Simulation summary

orthorhombic CaMgO2 in Pmmn was studied in DFT-LDA, where its static dielectric constant equals 21.0.

Within r²SCAN, orthorhombic InAl3As4 in Pmm2 is found to have a static dielectric constant of 11.2.

monoclinic SrAl2O4 in C2 ((010) plane strained biaxially by +1.5%, remaining dimensions unchanged) was studied in r²SCAN, where its static dielectric constant equals 11.9.

Within r²SCAN, rhombohedral TiSiC2 in R3m is found to have a static dielectric constant of 18.5.

Within r²SCAN, α-V2O5 in Pmmn (biaxial ε_∥ = +0.5%, (001) plane) is found to have a static dielectric constant of 17.7. Experiment gives unstrained V2O5 (Pmmn) a static permittivity of 13.84.

monoclinic Cs2Ac2SeS3 in Pm (uniaxial [100] strain of +1.6%, laterally clamped) was studied in GGA-PBEsol, where its static dielectric constant equals 12.8.

Within GGA-PBEsol, Ge2SeS2 in Cc (remark: doubtful: a reported test of magnetic order or of stability may not show what is said of it) is found to have a static dielectric constant of 9.7.

Within r²SCAN, ferroelectric LiNbO3 in R3c (biaxial ε_∥ = +1%, (0001) plane) is found to have a static dielectric constant of 35.9. Experiment gives unstrained LiNbO3 (R3c) a static permittivity of 28 (single crystal, 298 K, component along modulating field).

cubic Mg3BeTe4 in P-43m was studied in DFT-LDA, where its static dielectric constant equals 8.3.

Within GGA-PBEsol, monoclinic ScGaSe2O6F2 in Pm is found to have a static dielectric constant of 12.2.

SrIn2PbCl6 in R3 was studied in r²SCAN, where its static dielectric constant equals 18.6.

Within r²SCAN, monoclinic CuAgB2S2Se2 in C2 (biaxial ε_∥ = -0.8%, (010) plane) is found to have a static dielectric constant of 9.8.

Within GGA-PBEsol, Zn2Ga3AlO8 in R-3m (+1.5% biaxial strain in the (0001) plane) is found to have a static dielectric constant of 11.3.

Within r2SCAN+D3(BJ)-ATM, Sc2AlF9 in P-3m1 is found to have a static dielectric constant of 6.4.

thortveitite (Sc2Si2O7) in C2/m (-0.5% uniaxial strain along [001]) was studied in r²SCAN, where its static dielectric constant equals 9.8.

Within GGA-PBEsol, tetragonal SrAl2Te4 in I422 (biaxial ε_∥ = -2.25%, (001) plane) is found to have a static dielectric constant of 12.5.